DFT results

r2SCAN on HSE06 geometries gives the Hg_Sn defect in rutile SnO2 [P42/mnm] (charge -1, spin 1/2, about C2h symmetry, nucleus: Sn with 6 O at 2.03 to 2.08 Å, 3.74 Å from the atom with the most spin, mean of 4 alike) (remark: rough, as it's sensitive to the k-mesh; the isotropic part lacks core polarization) an isotropic ¹¹⁹Sn hyperfine coupling constant A_iso of 14.9 MHz and a ¹¹⁹Sn dipolar hyperfine coupling T (A∥ = a_iso + 2T) of -4.35 MHz.